DFT results

tetragonal Bi₂Te [I4₁/amd] by r²SCAN+rVV10 → resistivity times mean free path along worst axis 29.7 ×10⁻¹⁶ Ω m²
tetragonal LaPt₂Ge₃ [I4/mmm] by r2SCAN meta-GGA → resistivity times mean free path along worst axis 25.4 ×10⁻¹⁶ Ω m²
hexagonal RhIn₆Sb₂ [P6̄2m] by r²SCAN+rVV10 → resistivity times mean free path along worst axis 19.1 ×10⁻¹⁶ Ω m²
rhombohedral V₂CSb [R3̄m] by r2SCAN meta-GGA → resistivity times mean free path along worst axis 81.5 ×10⁻¹⁶ Ω m²
La4Sn2N [P21/m] by r2SCAN meta-GGA → resistivity times mean free path along worst axis 241 ×10⁻¹⁶ Ω m², spin polarisation of current -4 %
hexagonal Sn₅Bi [P6/mmm] by r2SCAN meta-GGA → resistivity times mean free path along worst axis 9.13 ×10⁻¹⁶ Ω m²
tetragonal BaAuAlSn₂ [I4mm] by r2SCAN meta-GGA → resistivity times mean free path along worst axis 29.2 ×10⁻¹⁶ Ω m²
orthorhombic MnGaB [Cmmm] by r2SCAN meta-GGA → resistivity times mean free path along worst axis 90.0 ×10⁻¹⁶ Ω m²
tetragonal RuRh₈ [I4/mmm] by r2SCAN meta-GGA → resistivity times mean free path along worst axis 6.19 ×10⁻¹⁶ Ω m²
triclinic Pt₂O₃F₂ [P1̄] by r2SCAN meta-GGA → resistivity times mean free path along worst axis 112 ×10⁻¹⁶ Ω m², spin polarisation of current -25 %
SmAuAs2 [Pnma] by r2SCAN meta-GGA → resistivity times mean free path along worst axis 247 ×10⁻¹⁶ Ω m²
monoclinic Sc₄Nb₂Si₃C₃ [C2/c] by r2SCAN meta-GGA → resistivity times mean free path along worst axis 57.3 ×10⁻¹⁶ Ω m²
orthorhombic Y₅ScMg₆ [Cmmm] by r2SCAN meta-GGA → resistivity times mean free path along worst axis 18.3 ×10⁻¹⁶ Ω m², spin polarisation of current -3 %
tetragonal Ir₂ZrAl [I4/mmm] by r2SCAN meta-GGA → resistivity times mean free path along worst axis 227 ×10⁻¹⁶ Ω m²
Ru2TaGe [I4/mmm] by r2SCAN meta-GGA → resistivity times mean free path along worst axis 63.7 ×10⁻¹⁶ Ω m²
Td-TaIrTe₄ by r²SCAN+rVV10 → resistivity times mean free path along worst axis 601 ×10⁻¹⁶ Ω m²
orthorhombic Sc₃IrZn [Cmcm] by r2SCAN meta-GGA → resistivity times mean free path along worst axis 67.3 ×10⁻¹⁶ Ω m²
Ca2Cu2SbP [P-6m2] by r2SCAN meta-GGA → resistivity times mean free path along worst axis 384 ×10⁻¹⁶ Ω m²
monoclinic MgAgAu₂Zn [P2₁/m] by r2SCAN meta-GGA → resistivity times mean free path along worst axis 15.7 ×10⁻¹⁶ Ω m²
orthorhombic Zr₂Cu₅Zn₅ [Pmmm] by r2SCAN meta-GGA → resistivity times mean free path along worst axis 21.2 ×10⁻¹⁶ Ω m²
orthorhombic Zr₂CdIn [Cmmm] by r2SCAN meta-GGA → resistivity times mean free path along worst axis 23.9 ×10⁻¹⁶ Ω m²
TiTa2Nb3 [C2/m] by r2SCAN meta-GGA → resistivity times mean free path along worst axis 8.71 ×10⁻¹⁶ Ω m²
tetragonal La₂Co₃PtAs₄ [P4̄m2] by r2SCAN meta-GGA → resistivity times mean free path along worst axis 39.3 ×10⁻¹⁶ Ω m²
tetragonal ZrIn₂Al [I4̄m2] by r2SCAN meta-GGA → resistivity times mean free path along worst axis 18.6 ×10⁻¹⁶ Ω m²